DFT results

low-density amorphous structure of InGaZnO₄ at 5.53 grams per cubic centimetre, Ga atom (neighbours O at 1.82, 1.85 and 1.87 Å; nearest metal Zn at 2.88 Å; 1.65 Å from the defect) with the most spin in its sphere at an O vacancy (charge +1; the missing O was bonded to 1 In and 2 Ga; nearest metals Ga at 1.7 Å, In at 2.2 Å, Ga at 2.5 Å, Zn at 3.0 Å and Ga at 3.5 Å); HSE06 on r2SCAN geometries (remark: a learned potential made the glass; it may ionize in a larger cell; this form is never the stable one in HSE06); integrated s spin density within the atom's PAW sphere: 0.097 electrons; p component of the local spin magnetization in the PAW sphere: 0.099 electrons; d spin density integrated over the atom's PAW sphere: 0.011 electrons
surface reaction SiI₃N(CH₃)₂_ads → N(CH₃)₂_ads + SiI₃_ads on TaSi₂(10-12), Si termination; harmonic transition-state theory on rev-vdW-DF2 (remark: this method missed its lab check on barriers; only an estimate, as no saddle converged; further bonds break past the saddle); log10(k_1/s⁻¹), forward step, T = 200 °C: 11.4; log10(k_1/s⁻¹), forward step, T = 300 °C: 11.5; log10(k_1/s⁻¹), forward step, T = 400 °C: 11.6; lg(k_rev/s⁻¹) at 300 °C, site-normalised, unit coverages: 0.0; reactive sticking coefficient at 300 °C (log10): -0.1
4H-SiC, O atom occupying a C lattice site complexed with a missing Si atom, on a hexagonal C lattice site and a quasi-cubic Si lattice site, total spin moment 1 μB in the -1 charge state and 0 μB in the -2 charge state; r2SCAN + one-dimensional multiphonon theory with HSE06 coupling (remark: the carrier changes its orbital on the way; from an extrapolated curve; other routes probably dominate; such values missed their lab check badly, and real capture can be far faster); hole capture cross section by direct multiphonon emission at room temperature for the defect in charge state -2: 2.8e-23 cm²
gas-phase dissociation YCl2(OiPr) → YCl2 + OiPr; r2SCAN-D4//ωB97X-D3(BJ) (remark: not checked against measurements); bond dissociation energy at 0 K: 4.94 eV
the gas-phase ion-pair formation e⁻ + Fe(PF3)3 → Fe(PF3)2⁺ + PF3⁻ + e⁻; B2GP-PLYP-D3(BJ)//ωB97X-D3(BJ) (remark: not checked against measurements; spin-contaminated); thermodynamic threshold (T = 0 K): 8.19 eV
an adlayer of atomic Mo on Mo(111), 1.2 nm² cell; optB88-vdW//rev-vdW-DF2 (remark: not checked against measurements; a forced packing, past saturation); average formation energy per adsorbate with respect to solid Mo, 18.3 adsorbates/nm²: 0.25 eV
free-standing (010) slab of monoclinic (P21/c) ZrO₂ with 6 cation layers, surface oxygen replaced by chlorine (2 Cl per O), 1 O exchanged per side per 27 Å²; LDA on r2SCAN+rVV10 geometries (remark: not checked against measurements); surface energy (mean of both faces, relative to the crystal and free HCl and H2O at 0 K): 0.96 J/m2; E − E_ref (ref.: bulk monoclinic P21/c with isolated HCl and H₂O at 0 K): 267.5 meV per cation; ΔE per O → 2 Cl exchange vs. the bare slab (HCl in, H₂O out, negative if favorable): -1.038 eV; magnitude of the vacuum-level step across the film: 0.00 eV
gas-phase reaction CH3C(O)OH + cyclo[OSiH2OSiH2OSiH2] → CH3C(O)OSiH2OSiH2OSiH2OH, second reactant: a molecular model of a siloxane ring of three Si; surface modeled: silica; transition-state theory with Eckart tunneling on PBE0-D3(BJ)//ωB97X-D3(BJ) (remark: not checked against measurements); log10(k_∞/cm³ molecule⁻¹ s⁻¹) at 100 °C: -21.8; log10(k_∞/cm³ molecule⁻¹ s⁻¹) at 200 °C: -20.4; log10(k_∞/cm³ molecule⁻¹ s⁻¹) at 300 °C: -19.4; log10(k_∞/cm³ molecule⁻¹ s⁻¹) at 400 °C: -18.7
atomic I adsorbed on Ni-terminated δ-Ni2Si(100) (axes b < a < c) precovered with 6.7 I per nm², slab area 1.05 × 10⁻¹⁴ cm² per cell; rev-vdW-DF2; q_Bader(ads): -0.21 e; Δφ on adsorption: -0.05 eV; highest harmonic vibrational frequency of the adsorbate: 119 cm-1
reactant-side complex along the gas-phase abstraction path from MoO₂I₂ + SiCl₃ to MoO₂I + SiCl₃I, total electron spin 1/2; ωB97X-D3(BJ); S − S(separated reactants) at 298 K and 1 bar: -171.8 J/(mol K); Mo–Si bond length (additional bond between the reactants): 2.72 Å; Mo-Si MBO (additional reactant–reactant bond): 0.49; sum of Hirshfeld charges on the atoms of the first reactant: -0.05 e; net spin population on the first reactant fragment: 0.68
SiO₂(101) (α-cristobalite, single SiOH: 4.9 nm⁻²), Cl atom (in AlCl3HHfO2; bonded to Hf; accepting 2 H bonds from O) of the adsorbed product of the step Al-O-H* + HfCl4 → Al-O-HfCl3* + HCl (earlier: AlMe3 monomer binds at O-H and loses Me as CH4, then H2O replaces the grafted group's Me with OH, releasing CH4 (twice)), adsorbed at a surface density of 0.61 × 10¹⁴ per cm²; HSE06 ΔSCF on r2SCAN+rVV10 geometries (remark: its lab check passed, but had no case like this; the product may have lower forms); Cl 2p3/2 XPS peak position on a binding-energy scale zeroed at the adsorbate-free surface's vacuum level and calibrated with one measured line: 204.93 eV
gaseous Mo(NtBu)2Me, name: bis(tert-butylimido)(methyl)molybdenum; B2GP-PLYP-D3(BJ)//ωB97X-D3(BJ) (remark: not checked against measurements; a ground state's spin is unsure; spin-contaminated); anion vertical detachment energy: 1.36 eV
one F atom replacing one O atom in amorphous In-Ga-Zn oxide (In:Ga:Zn atomic ratio 1:4:1), at the oxygen site whose three bonds to gallium measured 1.83, 1.87 and 1.97 Å before defect formation; DD-PBE0 (remark: a learned potential made the glass; not checked against measurements; one site in one model); O-vacancy filling reaction energy vs. ½F₂ (q_empty = 0, q_filled = +1, E_F at CBM, favorable below zero): -3.95 eV; O-vacancy filling reaction energy vs. ½F₂ (q_empty = +2, q_filled = +1, E_F at CBM, favorable below zero): -5.55 eV
transition structure for gas-phase silyl-group transfer between ZrCl₄ and SiHCl₃ to form Zr(SiCl₃)Cl₃ and HCl, singlet-state reaction; ωB97X-D3(BJ); length of the developing hydrogen–chlorine bond: 1.43 Å; Mayer bond order (MBO) of the H–Cl bond being formed: 0.59
pristine Co(0001), reaction Ru(EtCp)2 → C14H17Ru* + H* (by C-H scission; Ru(EtCp)2 = bis(ethylcyclopentadienyl)ruthenium) at a full inhibitor layer of ethanol (bound by EtOH → C2H5O* + ½ H2; 5.4 per nm²), 1.47 nm² of surface per supercell; r2SCAN+rVV10 (remark: an unconfirmed saddle; the inhibitors move aside, over an unknown barrier); Bader partial charge on the reacting C atom in the transition-state structure: -0.23 e; Bader partial charge on the reacting H atom in the transition-state structure: -0.24 e
clean rutile SnO₂(110) surface after O → 2 Cl exchange at 7.0 O sites per nm², periodic surface cell, 1.29 nm² in area; r2SCAN+rVV10 (remark: a rebuilt layer, which a real surface needn't reach; sensitive to the slab's thickness); mean Bader charge before the modification, lifted surface Sn bonded to 5 Cl of the added atoms: 2.57 e; ⟨q_Bader⟩ after modification, lifted surface Sn bonded to 5 added Cl: 2.08 e